Compound & Symmetry & Method & Alloy formation enthalpy from the P42/mnm parent compounds InBi and InP [meV/atom] \\
\hline
In$_{8}$Bi$_{7}$P & Imm2, orthorhombic & GGA-PBEsol & 27.45 \\